First-principles data

r²SCAN run on orthorhombic In2GeS4 (#62) finished: rms displacement along one axis at 298 K (In) = 0.114 Å, rms displacement along one axis at 298 K (Ge) = 0.121 Å, rms displacement along one axis at 298 K (S) = 0.109 Å
r²SCAN run on Gd5Y3O12 (I212121) finished: rms displacement along one axis at 298 K (Gd) = 0.063 Å, rms displacement along one axis at 298 K (Y) = 0.065 Å, rms displacement along one axis at 298 K (O) = 0.077 Å
r²SCAN run on zinc-blende BeSe (#216) finished: rms displacement along one axis at 298 K (Be) = 0.090 Å, rms displacement along one axis at 298 K (Se) = 0.074 Å
r²SCAN run on orthorhombic InY2SbO7 (#74) finished: rms displacement along one axis at 298 K (Y) = 0.080 Å, rms displacement along one axis at 298 K (In) = 0.060 Å, rms displacement along one axis at 298 K (Sb) = 0.051 Å, rms displacement along one axis at 298 K (O) = 0.080 Å